Simulation summary

With PBEsol, we obtain for Ti6ON2 (Pnnm) a square-wire resistivity ρ (w = 8 nm, T = 300 K) of 28.3 μΩ-cm.
Calculations on LuBeGe (P-6m2) with PBEsol yield a square-wire resistivity ρ (w = 8 nm, T = 300 K) of 26.8 μΩ-cm.
Calculations on B2 DyAl with PBEsol yield a square-wire resistivity ρ (w = 8 nm, T = 300 K) of 45.1 μΩ-cm.
Calculations on ScZr2N3 (Immm) with PBEsol yield a square-wire resistivity ρ (w = 8 nm, T = 300 K) of 18.3 μΩ-cm.
With PBEsol, we obtain for Ti3SiN2 (P63/mmc) a square-wire resistivity ρ (w = 8 nm, T = 300 K) of 58.4 μΩ-cm.
Calculations on ScPdZn (Cmcm) with PBEsol yield a square-wire resistivity ρ (w = 8 nm, T = 300 K) of 23.0 μΩ-cm.
Calculations on Sc3Ir3Ge2B (P-62m) with PBEsol yield a square-wire resistivity ρ (w = 8 nm, T = 300 K) of 10.4 μΩ-cm.
Calculations on Sc3CO2 (Immm) with PBEsol yield a square-wire resistivity ρ (w = 8 nm, T = 300 K) of 23.0 μΩ-cm.
Calculations on Y3Se2S2 (C2/m) with PBEsol yield a square-wire resistivity ρ (w = 8 nm, T = 300 K) of 56.7 μΩ-cm.
Calculations on KCu4Se3 (P4/mmm) with PBEsol yield a square-wire resistivity ρ (w = 8 nm, T = 300 K) of 83.1 μΩ-cm.
Calculations on Zr4N5 (I4/m) with PBEsol yield a square-wire resistivity ρ (w = 8 nm, T = 300 K) of 68.0 μΩ-cm.
Calculations on ScIrSi (Pnma) with PBEsol yield a square-wire resistivity ρ (w = 8 nm, T = 300 K) of 82.3 μΩ-cm.
With PBEsol, we obtain for K3In4Bi4 (Immm) a square-wire resistivity ρ (w = 8 nm, T = 300 K) of 75.9 μΩ-cm.
Calculations on SrHg2In2 (I4/mmm) with PBEsol yield a square-wire resistivity ρ (w = 8 nm, T = 300 K) of 30.0 μΩ-cm.
With PBEsol, we obtain for Ca2Er3Te6 (C2/m) a square-wire resistivity ρ (w = 8 nm, T = 300 K) of 75.2 μΩ-cm.
Calculations on Pd5Cd2In (I4/mmm) with PBEsol yield a square-wire resistivity ρ (w = 8 nm, T = 300 K) of 19.2 μΩ-cm.
With PBEsol, we obtain for Ba3Pd4As4 (C2/m) a square-wire resistivity ρ (w = 8 nm, T = 300 K) of 98.9 μΩ-cm.
Calculations on Zr5Al2C3 (R-3m) with PBEsol yield a square-wire resistivity ρ (w = 8 nm, T = 300 K) of 27.9 μΩ-cm.